DFT results

silver tetracyanoborate (AgBC4N4) [P-43m, #215] (at 6 GPa) was studied in HSE06 (remark: doubtful), where its orientationally averaged effective hole mass (harmonic average) equals 3.491 m_e. As measured, CuAlTe2 (chalcopyrite, I-42d) has a Debye temperature of 303 K. Within SG4, copper aluminum ditelluride (CuAlTe2) [Pmn21, #31] is found to have a Debye temperature from elastic constants of 226.7 K. Within GGA-PBEsol, ScRu2Co [P4/mmm, #123] is found to have a D_calc of 9.254 g/cm³, a mean nearest-neighbour distance of 2.670 Å, an a-axis lattice constant of 3.777 Å, a unit-cell parameter c of 3.850 Å and a Ru-site bond length averaged over the 12 nearest neighbours of 2.688 Å. CdZr3N [Cmcm, #63] was studied in GGA-PBEsol, where its lowest Γ-point phonon frequency excluding acoustic modes (imaginary reported as negative) equals 86.52 cm⁻¹. PbNi2Cl6 [P-31m, #162] was studied in GGA-PBEsol, where its ΔHf equals -0.79 eV per atom. Within rev-vdW-DF2, CuS2C2O6Cl6 [P-1, #2] is found to have an electronic DOS in a window of about ±0.4 eV centered on the Fermi energy of 0.282 states/eV per atom. Within PET-MAD-S 1.6+D3(BJ) (machine-learned potential), ordered Hf0.5Ti0.5S2 [I-4, #82] is found to have a V/N of 26.2 Å3/atom. Within HSE06, GdYO4 [Cm, #8] is found to have a largest local spin magnetic moment μ_spin of 6.842 μ_B. RePd5 [Cmmm] (-1.2% biaxial strain in the (001) plane) was studied in r2SCAN+SOC, where its V/N equals 14.6 Å3/atom. Within HSE06, PbTiP2O8 [C2/m, #12] (on the lattice of CaTiP2O8) is found to have a calculated lowest direct band-gap energy E_dir of 3.858 eV. Within SevenNet-0 (machine-learned potential), Ca2MgSO6 [Fm-3m, #225] (remark: without LO-TO splitting) is found to have a highest-frequency Γ mode without LO–TO splitting of 969 cm⁻¹. Within GGA-PBEsol, MgGa2SnN4 [Pmm2, #25] is found to have a lowest Γ-point phonon frequency excluding acoustic modes (imaginary reported as negative) of 127.2 cm⁻¹. ordered Mg0.125Cd0.875S0.625Se0.375 [P3m1, #156] was studied in SevenNet-0 (machine-learned potential), where its Hill shear modulus equals 14.12 GPa, its aggregate Young's modulus Y (VRH) equals 38.58 GPa, its stiffness matrix element C11 equals 66.70 GPa, its stiffness matrix element C12 equals 41.12 GPa, its stiffness matrix element C13 equals 34.20 GPa and its stiffness matrix element C33 equals 81.04 GPa. FeNi2Au [R-3m, #166] was studied in vdW-DF-cx, where its electronic DOS in a window of about ±0.2 eV centered on the Fermi energy equals 0.901 states/eV per atom, its mean carrier speed at the Fermi energy equals 3.674 10⁵ m/s, its spin polarization near the Fermi level equals -63.00 % and its largest local spin magnetic moment μ_spin equals 2.679 μ_B. Li6AsP [P-6m2] was studied in r²SCAN, where its stiffness matrix element C33 equals 99.61 GPa, its stiffness matrix element C44 equals 23.72 GPa, its polycrystalline Poisson's ratio ν (Hill average) equals 0.164, its longitudinal wave velocity of the polycrystalline aggregate equals 6.469 km s⁻¹, its polycrystalline transverse sound velocity equals 4.101 km s⁻¹ and its Debye temperature from elastic constants equals 539.0 K. Within HSE06, MnSn2TaO8 [Cmm2, #35] (remark: doubtful: it includes the strain energy of another functional's geometry) is found to have a relative energy E_rel (reference: Cmmm ordering) of 8.025 meV atom⁻¹.